Ni2AlSi (P21) by r2SCAN → ΔH_f -0.6 eV atom⁻¹
FeGe15Te8Se8 (P1) by r2SCAN → ΔH_f -0.1 eV atom⁻¹
InAs (P4/nmm) by r2SCAN+rVV10 → ΔH_f -0.1 eV atom⁻¹; vs measured: InAs (F-43m): formation enthalpy = -58.6 kJ/mol (298 K)
Ni3Cu4Zn (C2/m) by r2SCAN+rVV10 → ΔH_f 0.0 eV atom⁻¹
ordered Hg0.75Cd0.25Se (Pmn2_1) by r2SCANh → ΔH_f -0.4 eV atom⁻¹
Na2Ca3Cl8 (R-3m) by r2SCAN → ΔH_f -2.5 eV atom⁻¹
ZrOsP (Pnma) by r2SCAN → ΔH_f -1.0 eV atom⁻¹
ordered MgTe0.75S0.25 (P-43m) by r2SCAN+rVV10 → ΔH_f -1.1 eV atom⁻¹